DFT results

| formula | system | theory | remark | core-level Co 2p3/2 binding-energy shift (relative to the substrate's own line) [eV] |
|---|---|---|---|---|
| bare Co(0001) slab | surface Co atom (bonded to 9 Co, and to Cl of the adsorbate; 0.1 Å above the adsorbate-free surface's top heavy atom; one of 5 alike) beside reacted SiCl4 (split into Cl2Si (on Co) and 2 × Cl (on Co)), coverage 1.19 per nm² | PBEsol ΔSCF on r2SCAN+rVV10 geometries | its lab check passed, but had no case like this; other products may be lower; about the mean of a spin-split line | -0.21 |
| bare CoSi2(111), ending in a Si-Co-Si trilayer | surface Co atom (bonded to 7 Si, and to Hf of the adsorbate; 0.6 Å below the adsorbate-free surface's top heavy atom; one of 3 alike) beside intact adsorbed Hf(NMe2)4, coverage 0.91 per nm² | PBEsol ΔSCF on r2SCAN+rVV10 geometries | its lab check passed, but had no case like this | -0.16 |